Computed values

Task: estimate the DFT (r2SCAN) result for ordered Sn₀.₅Si₂Ge₁.₅C [Imm2].
Answer: crystallographic density D_x 4.541 g/cm3, average nearest-neighbor distance 2.093 Å, lattice parameter a 3.530 Å, length of lattice vector b 18.51 Å, lattice parameter c 5.295 Å and avg. distance from Ge to its 4 NNs 2.400 Å